Compound & Symmetry & Functional & ΔH$_{f}$ [eV atom⁻¹] \\
\hline
Nb$_{2}$FeO$_{7}$ & P$\bar{1}$, #2 & r2SCAN+U+rVV10 & -2.5 \\